ωB97M-V/C-PCM//B3LYP-D4 run on the aqueous cleavage of the B-O bond of [B(OH)2F-OSiH3]⁻ (a cluster model of borosilicate glass) by water (helped by H3PO4), 3 further explicit waters, etchant at 1 mol/L, dissociative path (remark: this method missed its lab check) finished: effective activation Gibbs energy at 25 °C (maximum rise above the lowest preceding minimum, reactants included) = 27.1 kJ/mol, log₁₀(k_TST/s⁻¹) per bond (25 °C, [etchant] = 1 M) = 8.0
LC-ωPBE-D3(BJ)/SMD//B3LYP-D4 run on the aqueous cleavage of the Ge-Ge bond of Ge(GeH3)2(OH)-GeH3 (a cluster model of germanium) by HF, 3 further explicit waters, etchant at 1 mol/L, direct path with no adduct (remark: this method missed its lab check; ωB97M-V's barriers for Ge and SiGe are far above those from measured etch rates) finished: effective activation Gibbs energy at 25 °C (maximum rise above the lowest preceding minimum, reactants included) = 154.5 kJ/mol, log₁₀(k_TST/s⁻¹) per bond (25 °C, [etchant] = 1 M) = -14.3
ωB97M-V/C-PCM//B3LYP-D4 run on Ti-O bond breaking by H3PO4(aq) in TiO2 modeled as a TiF3-OTi(OH)3 cluster, plus 3 explicit H2O, etchant conc. 1 M, route beginning with attachment of the incoming group to the metal (remark: this method missed its lab check; the metal has fewer neighbors than in many solids, so may react far more easily than its film; the metal may hold too few waters; ωB97M-V's barriers on metals are below measured ones; forms with a further bridge, which can be much lower, were left out) finished: effective activation Gibbs energy at 25 °C (maximum rise above the lowest preceding minimum, reactants included) = 44.2 kJ/mol, log₁₀(k_TST/s⁻¹) per bond (25 °C, [etchant] = 1 M) = 5.0
LC-ωPBE-D3(BJ)/SMD//B3LYP-D4 run on aqueous cleavage of the Al-O bond of Al(OH)2(H2O)-OSi(OH)3 (a cluster model of a silicate of Al) by HF2⁻ with NH4⁺, route starting with metal binding of the new group, in 1 M pre-associated etchant with 3 extra explicit solvent waters (remark: this method missed its lab check; the metal has fewer neighbors than in many solids, so may react far more easily than its film; the metal may hold too few waters; ωB97M-V's barriers on metals are below measured ones; forms with a further bridge, which can be much lower, were left out) finished: effective activation Gibbs energy at 25 °C (maximum rise above the lowest preceding minimum, reactants included) = 54.8 kJ/mol, log10 k (Eyring, per bond, k in s⁻¹, 25 °C, 1 M preassociated etchant) = 3.2
r2SCAN-D4/SMD//B3LYP-D4 run on the aqueous cleavage of the Si-O bond of Si(CH3)(OH)2-OSi(OH)3 (a cluster model of a low-k organosilicate) by water (helped by H3PO4), 3 further explicit waters, etchant at 1 mol/L, direct path with no adduct (remark: this method missed its lab check) finished: effective activation Gibbs energy at 25 °C (maximum rise above the lowest preceding minimum, reactants included) = 73.4 kJ/mol, log₁₀(k_TST/s⁻¹) per bond (25 °C, [etchant] = 1 M) = -0.1
ωB97M-V/C-PCM//B3LYP-D4 run on Ti–O bond cleavage in Ti(OH)3-OTi(OH)3 (a cluster model of TiO2) by H2O2 in aqueous solution with the reagent's O–O bond left intact, plus 3 explicit H2O, etchant conc. 1 M, route beginning with attachment of the incoming group to the metal (remark: this method missed its lab check; the metal has fewer neighbors than in many solids, so may react far more easily than its film; the metal may hold too few waters; ωB97M-V's barriers on metals are below measured ones; forms with a further bridge, which can be much lower, were left out) finished: effective activation Gibbs energy at 25 °C (maximum rise above the lowest preceding minimum, reactants included) = 62.9 kJ/mol, log₁₀(k_TST/s⁻¹) per bond (25 °C, [etchant] = 1 M) = 1.8
ωB97M-V/C-PCM//B3LYP-D4 run on Si–C bond cleavage by aqueous NH2O⁻ in the low-k organosilicate cluster model SiF3-CH3, 3 added explicit waters, c(etchant) = 1 mol/L, along the associative path (remark: this method missed its lab check) finished: effective activation Gibbs energy at 25 °C (maximum rise above the lowest preceding minimum, reactants included) = 139.5 kJ/mol, log₁₀(k_TST/s⁻¹) per bond (25 °C, [etchant] = 1 M) = -11.7
ωB97M-V/SMD//B3LYP-D4 run on splitting of the silicon–nitrogen bond of Si(OH)2-NH in the Si(OH)2NH(SiH2NH) ring, a molecular model of silicon nitride, on reaction with OH⁻ in water, 3 added explicit waters, c(etchant) = 1 mol/L, along the associative path (remark: this method missed its lab check; ωB97M-V's Si-N barriers are far below those from measured etch rates) finished: effective activation Gibbs energy at 25 °C (maximum rise above the lowest preceding minimum, reactants included) = 41.9 kJ/mol, log₁₀(k_TST/s⁻¹) per bond (25 °C, [etchant] = 1 M) = 5.5, common logarithm of the per-bond second-order rate constant k_2 in L mol⁻¹ s⁻¹ (Eyring theory, 25 °C, infinite dilution) = 5.6
PBE0-D3(BJ)/SMD//B3LYP-D4 run on the aqueous cleavage of the Ge-H bond of GeH(GeH3)2-H (a cluster model of germanium) by HF with HCl, 3 further explicit waters, etchant at 1 mol/L, its parts already together, direct path with no adduct (remark: this method missed its lab check; ωB97M-V's barriers for Ge and SiGe are far above those from measured etch rates) finished: effective activation Gibbs energy at 25 °C (maximum rise above the lowest preceding minimum, reactants included) = 118.0 kJ/mol, log10 k (Eyring, per bond, k in s⁻¹, 25 °C, 1 M preassociated etchant) = -7.9
r2SCAN-D4/SMD//B3LYP-D4 run on the aqueous cleavage of the Ga-P bond of Ga(OH)2(H2O)-PH2 (a cluster model of GaP) by OH⁻, 1 further explicit water, etchant at 1 mol/L, hydrolysis (remark: this method missed its lab check; the metal has fewer neighbors than in many solids, so may react far more easily than its film; the metal may hold too few waters; with so few waters the separated reactants lie too high, so the etchant seems too reactive; ωB97M-V's barriers on metals are below measured ones) finished: effective activation Gibbs energy at 25 °C (maximum rise above the lowest preceding minimum, reactants included) = 98.6 kJ/mol, log₁₀(k_TST/s⁻¹) per bond (25 °C, [etchant] = 1 M) = -4.5
LC-ωPBE-D3(BJ)/SMD//B3LYP-D4 run on the aqueous cleavage of the Si-Si bond of SiH2-SiH2 in the ring SiH2(SiH2)3 (a cluster model of amorphous silicon) by HF, 3 further explicit waters, etchant at 1 mol/L, an alternative to the lowest path found, associative path (remark: this method missed its lab check) finished: effective activation Gibbs energy at 25 °C (maximum rise above the lowest preceding minimum, reactants included) = 97.2 kJ/mol
ωB97M-V/SMD//B3LYP-D4 run on Si–Si bond scission by HF2⁻ in water for the silicon model cluster SiH(SiH3)(OH)–SiH3, 3 extra explicit H2O, [etchant] = 1 M, associative alternative to the lowest pathway found (remark: this method missed its lab check) finished: effective activation Gibbs energy at 25 °C (maximum rise above the lowest preceding minimum, reactants included) = 69.2 kJ/mol